Compound, Space group, Case, Functional, Remark, Substitution energy E_sub [eV]
V4AlS8, "F-43m, cubic", "Se_{S} defect (4-fold site), 1 in 16", BLYP, doubtful: it includes the strain energy of another functional's geometry, -0.45